Computed values

ZnIr2Y2 (C2/c) / DFT (r2SCAN) / orbital-resolved DOS at EF for Y 4d (eV⁻¹ per Y atom) 0.41 / orbital-resolved DOS at EF for Ir 5d (eV⁻¹ per Ir atom) 0.29 / orbital-resolved DOS at EF for Zn 3d (eV⁻¹ per Zn atom) 0.012
Rh2BaGe2 (Fddd) / DFT (r2SCAN) / orbital-resolved DOS at EF for Ba 5d (eV⁻¹ per Ba atom) 0.43 / orbital-resolved DOS at EF for Rh 4d (eV⁻¹ per Rh atom) 0.65 / orbital-resolved DOS at EF for Ge 4s (eV⁻¹ per Ge atom) 0.041 / orbital-resolved DOS at EF for Ge 4p (eV⁻¹ per Ge atom) 0.38
Au2AgTe4 (I4_1/a) / r2SCAN+rVV10 / orbital-resolved DOS at EF for Ag 4d (eV⁻¹ per Ag atom) 0.23 / orbital-resolved DOS at EF for Au 5d (eV⁻¹ per Au atom) 0.057 / orbital-resolved DOS at EF for Te 5s (eV⁻¹ per Te atom) 0.009 / orbital-resolved DOS at EF for Te 5p (eV⁻¹ per Te atom) 0.58
GaMg2La3 (P-3m1) / DFT (r2SCAN) / orbital-resolved DOS at EF for La 5d (eV⁻¹ per La atom) 1.33 / orbital-resolved DOS at EF for La 4f (eV⁻¹ per La atom) 0.14 / orbital-resolved DOS at EF for Ga 4s (eV⁻¹ per Ga atom) 0.040 / orbital-resolved DOS at EF for Ga 4p (eV⁻¹ per Ga atom) 0.56
SnRh2Ba (P6_3/mmc) / DFT (r2SCAN) / orbital-resolved DOS at EF for Ba 5d (eV⁻¹ per Ba atom) 0.17 / orbital-resolved DOS at EF for Rh 4d (eV⁻¹ per Rh atom) 0.84 / orbital-resolved DOS at EF for Sn 5s (eV⁻¹ per Sn atom) 0.030 / orbital-resolved DOS at EF for Sn 5p (eV⁻¹ per Sn atom) 0.51
NiCo3Hf4 (R-3m) / DFT (r2SCAN) / orbital-resolved DOS at EF for Hf 5d (eV⁻¹ per Hf atom) 0.64 / orbital-resolved DOS at EF for Co 3d (eV⁻¹ per Co atom) 0.28 / orbital-resolved DOS at EF for Ni 3d (eV⁻¹ per Ni atom) 0.55
Fe4Zn5 (I4/mmm) / DFT (r2SCAN) / orbital-resolved DOS at EF for Fe 3d (eV⁻¹ per Fe atom) 0.54 / orbital-resolved DOS at EF for Zn 3d (eV⁻¹ per Zn atom) 0.009
IrRhHf2 (Cmcm) / DFT (r2SCAN) / orbital-resolved DOS at EF for Hf 5d (eV⁻¹ per Hf atom) 0.23 / orbital-resolved DOS at EF for Rh 4d (eV⁻¹ per Rh atom) 0.16 / orbital-resolved DOS at EF for Ir 5d (eV⁻¹ per Ir atom) 0.29
Au3Ag4 (Immm) / DFT (r2SCAN) / orbital-resolved DOS at EF for Ag 4d (eV⁻¹ per Ag atom) 0.040 / orbital-resolved DOS at EF for Au 5d (eV⁻¹ per Au atom) 0.065
Ni5SbTe2 (I4/mmm) / r2SCAN+rVV10 / orbital-resolved DOS at EF for Ni 3d (eV⁻¹ per Ni atom) 0.69 / orbital-resolved DOS at EF for Sb 5s (eV⁻¹ per Sb atom) 0.028 / orbital-resolved DOS at EF for Sb 5p (eV⁻¹ per Sb atom) 0.38 / orbital-resolved DOS at EF for Te 5s (eV⁻¹ per Te atom) 0.008 / orbital-resolved DOS at EF for Te 5p (eV⁻¹ per Te atom) 0.47
InZn4Au3Ba2 (P-4m2) / DFT (r2SCAN) / orbital-resolved DOS at EF for Ba 5d (eV⁻¹ per Ba atom) 0.87 / orbital-resolved DOS at EF for Au 5d (eV⁻¹ per Au atom) 0.058 / orbital-resolved DOS at EF for Zn 3d (eV⁻¹ per Zn atom) 0.006 / orbital-resolved DOS at EF for In 5s (eV⁻¹ per In atom) 0.054 / orbital-resolved DOS at EF for In 5p (eV⁻¹ per In atom) 0.75
Y3ScRh8 (R3m) / DFT (r2SCAN) / orbital-resolved DOS at EF for Y 4d (eV⁻¹ per Y atom) 0.34 / orbital-resolved DOS at EF for Sc 3d (eV⁻¹ per Sc atom) 0.39 / orbital-resolved DOS at EF for Rh 4d (eV⁻¹ per Rh atom) 0.51
Ir6LaGe6 (P6/mmm) / DFT (r2SCAN) / orbital-resolved DOS at EF for La 5d (eV⁻¹ per La atom) 0.36 / orbital-resolved DOS at EF for La 4f (eV⁻¹ per La atom) 0.034 / orbital-resolved DOS at EF for Ir 5d (eV⁻¹ per Ir atom) 0.24 / orbital-resolved DOS at EF for Ge 4s (eV⁻¹ per Ge atom) 0.035 / orbital-resolved DOS at EF for Ge 4p (eV⁻¹ per Ge atom) 0.14
MoNi2Ir (Pnma) / DFT (r2SCAN) / orbital-resolved DOS at EF for Mo 4d (eV⁻¹ per Mo atom) 0.73 / orbital-resolved DOS at EF for Ni 3d (eV⁻¹ per Ni atom) 0.62 / orbital-resolved DOS at EF for Ir 5d (eV⁻¹ per Ir atom) 0.54
Sc6PtS4 (Cmcm) / DFT (r2SCAN) / orbital-resolved DOS at EF for Pt 5d (eV⁻¹ per Pt atom) 0.16 / orbital-resolved DOS at EF for Sc 3d (eV⁻¹ per Sc atom) 0.65 / orbital-resolved DOS at EF for S 3p (eV⁻¹ per S atom) 0.058
NiCoTi6 (I4/mmm) / DFT (r2SCAN) / orbital-resolved DOS at EF for Ti 3d (eV⁻¹ per Ti atom) 0.85 / orbital-resolved DOS at EF for Co 3d (eV⁻¹ per Co atom) 0.27 / orbital-resolved DOS at EF for Ni 3d (eV⁻¹ per Ni atom) 0.40
SrPd6Sn4 (P-6m2) / DFT (r2SCAN) / orbital-resolved DOS at EF for Sr 4d (eV⁻¹ per Sr atom) 0.44 / orbital-resolved DOS at EF for Pd 4d (eV⁻¹ per Pd atom) 0.22 / orbital-resolved DOS at EF for Sn 5s (eV⁻¹ per Sn atom) 0.047 / orbital-resolved DOS at EF for Sn 5p (eV⁻¹ per Sn atom) 0.39
Ti5MnIr6 (P2/m) / DFT (r2SCAN) / orbital-resolved DOS at EF for Ti 3d (eV⁻¹ per Ti atom) 0.92 / orbital-resolved DOS at EF for Mn 3d (eV⁻¹ per Mn atom) 0.41 / orbital-resolved DOS at EF for Ir 5d (eV⁻¹ per Ir atom) 0.29
hcp hafnium / DFT (r2SCAN) / orbital-resolved DOS at EF for Hf 5d (eV⁻¹ per Hf atom) 0.54
PdIrHf2 (Fm-3m) / DFT (r2SCAN) / orbital-resolved DOS at EF for Hf 5d (eV⁻¹ per Hf atom) 0.80 / orbital-resolved DOS at EF for Ir 5d (eV⁻¹ per Ir atom) 0.58 / orbital-resolved DOS at EF for Pd 4d (eV⁻¹ per Pd atom) 0.29
Zn4Mg5 (P6_3/mcm) / DFT (r2SCAN) / orbital-resolved DOS at EF for Zn 3d (eV⁻¹ per Zn atom) 0.005
Sc4Cr2Si3C3 (C2/c) / DFT (r2SCAN) / orbital-resolved DOS at EF for Sc 3d (eV⁻¹ per Sc atom) 0.21 / orbital-resolved DOS at EF for Cr 3d (eV⁻¹ per Cr atom) 0.66 / orbital-resolved DOS at EF for Si 3p (eV⁻¹ per Si atom) 0.15 / orbital-resolved DOS at EF for C 2p (eV⁻¹ per C atom) 0.13
W2Al (P-3m1) / DFT (r2SCAN) / orbital-resolved DOS at EF for W 5d (eV⁻¹ per W atom) 0.60 / orbital-resolved DOS at EF for Al 3p (eV⁻¹ per Al atom) 0.15
Ga3Cu2Ba (P6/mmm) / DFT (r2SCAN) / orbital-resolved DOS at EF for Ba 5d (eV⁻¹ per Ba atom) 0.38 / orbital-resolved DOS at EF for Cu 3d (eV⁻¹ per Cu atom) 0.098 / orbital-resolved DOS at EF for Ga 4s (eV⁻¹ per Ga atom) 0.054 / orbital-resolved DOS at EF for Ga 4p (eV⁻¹ per Ga atom) 0.35